| crystal | space group | method | result |
|---|---|---|---|
| Pt9AgSn2 | P4/mmm, no. 123 | DFT (r2SCAN) | mean Bader charge (Pt) -0.32 e; mean Bader charge (Ag) 0.32 e; mean Bader charge (Sn) 1.26 e |
| Na2AgAuTe2 | P-6m2, no. 187 | hybrid DFT (HSE06) | calculated band gap with spin-orbit coupling 0.00 eV |